DFT results

Pca2_1 Hf0.5Zr0.5O2(111) ferroelectric capacitor with Pt(111) electrodes under short-circuit boundary conditions, 6 cation planes thick, ordered alloy, fcc Pt strained to fit the film, abrupt single-domain model, polarization counted from cubic fluorite, with 1/2 N added for each outermost cation at its top interface, polarized toward the top interface, planes counted from the interface that the polarization points away from by r2SCAN+rVV10 (remark: not checked against measurements; an electrode reconstructed) => out-of-plane polar cation-anion offset in cation plane 1 0.12 Å, out-of-plane polar cation-anion offset in cation plane 2 0.16 Å, out-of-plane polar cation-anion offset in cation plane 3 0.16 Å, out-of-plane polar cation-anion offset in cation plane 4 0.16 Å, out-of-plane polar cation-anion offset in cation plane 5 0.16 Å, out-of-plane polar cation-anion offset in cation plane 6 0.16 Å
shorted capacitor of wurtzite Al0.67Sc0.33N (0001) on Pt(111) and under W-ended WN(0001), 8 cation planes thick, ordered alloy with zigzag chains of the rarer cation, fcc Pt and NiAs-type WN strained to fit the film, abrupt single-domain model, polarized toward the top interface, planes counted from the interface that the polarization points away from by r2SCAN+rVV10 (remark: not checked against measurements) => out-of-plane polar cation-anion offset in cation plane 1 0.42 Å, out-of-plane polar cation-anion offset in cation plane 2 0.50 Å, out-of-plane polar cation-anion offset in cation plane 3 0.49 Å, out-of-plane polar cation-anion offset in cation plane 4 0.49 Å, out-of-plane polar cation-anion offset in cation plane 5 0.49 Å, out-of-plane polar cation-anion offset in cation plane 6 0.49 Å
hexagonal wurtzite Al0.67Sc0.33N(0001) slab between the Ti-terminated (111) surfaces of two TiN electrodes shorted together, 8 cation planes thick, ordered alloy with zigzag chains of the rarer cation, rock-salt TiN strained to fit the film, abrupt single-domain model, polarized from bottom to top, with one added H atom in the layer of cation plane 3 from the bottom, one per 55 Å², neutral cell, planes counted from the interface that the polarization points away from by r2SCAN+rVV10 (remark: not checked against measurements; the electrode is strained by up to 5.6%) => out-of-plane polar cation-anion offset in cation plane 1 0.57 Å, out-of-plane polar cation-anion offset in cation plane 2 0.45 Å, out-of-plane polar cation-anion offset in cation plane 3 0.55 Å, out-of-plane polar cation-anion offset in cation plane 4 0.57 Å, out-of-plane polar cation-anion offset in cation plane 5 0.57 Å, out-of-plane polar cation-anion offset in cation plane 6 0.56 Å
wurtzite Al0.67Sc0.33N(0001) sandwiched between short-circuited Ru(0001) electrodes, 8 cation planes thick, ordered alloy with zigzag chains of the rarer cation, hcp Ru strained to fit the film, abrupt single-domain model, with 1/3 N removed for each outermost cation at its top interface, polarized toward the top interface, planes counted from the interface that the polarization points away from by r2SCAN+rVV10 (remark: not checked against measurements) => out-of-plane polar cation-anion offset in cation plane 1 0.48 Å, out-of-plane polar cation-anion offset in cation plane 2 0.48 Å, out-of-plane polar cation-anion offset in cation plane 3 0.49 Å, out-of-plane polar cation-anion offset in cation plane 4 0.49 Å, out-of-plane polar cation-anion offset in cation plane 5 0.49 Å, out-of-plane polar cation-anion offset in cation plane 6 0.49 Å
short-circuited bottom SrRuO3(001) (SrO-terminated) / tetragonal P4mm PbTiO3(001) / top Pd(001) capacitor, 17 cation planes thick, ending in TiO2, cubic perovskite SrRuO3 and fcc Pd strained to fit the film, abrupt single-domain model, polarized toward the top interface, planes counted from the interface that the polarization points away from by r2SCAN+rVV10 (remark: not checked against measurements) => out-of-plane polar cation-anion offset in cation plane 1 0.17 Å, out-of-plane polar cation-anion offset in cation plane 2 0.18 Å, out-of-plane polar cation-anion offset in cation plane 3 0.16 Å, out-of-plane polar cation-anion offset in cation plane 4 0.18 Å, out-of-plane polar cation-anion offset in cation plane 5 0.16 Å, out-of-plane polar cation-anion offset in cation plane 6 0.18 Å
w-Al0.67Sc0.33N(0001) capacitor (Mo(110) electrodes, shorted, V = 0), 8 cation planes thick, ordered alloy with zigzag chains of the rarer cation, bcc Mo strained to fit the film, abrupt single-domain model, with 1/3 N removed and 1/3 O added for each outermost cation at its top interface, polarized toward the top interface, planes counted from the interface that the polarization points away from by r2SCAN+rVV10 (remark: not checked against measurements) => out-of-plane polar cation-anion offset in cation plane 1 0.53 Å, out-of-plane polar cation-anion offset in cation plane 2 0.49 Å, out-of-plane polar cation-anion offset in cation plane 3 0.50 Å, out-of-plane polar cation-anion offset in cation plane 4 0.50 Å, out-of-plane polar cation-anion offset in cation plane 5 0.50 Å, out-of-plane polar cation-anion offset in cation plane 6 0.50 Å